Simulation summary

Within r²SCAN, diffusion of interstitial Ir in tetragonal tantalum (Ta) (space group P4_2/mnm) (remark: this method missed its lab check) is found to have an energy of the highest saddle above the substitutional guest of 4.54 eV.

Diffusion of interstitial Ir in cubic niobium (Nb) (space group Im-3m) was studied in RPBE on r²SCAN geometries (remark: the same calculation in r2SCAN missed its lab check), where its energy of the highest saddle above the substitutional guest equals 3.70 eV.